Simulation summary

crystal & symmetry & theory & net magnetic moment μ [μB/atom] \\
\hline
monoclinic LaGaSe$_{2}$ & Pm & r2SCAN & 0.00 \\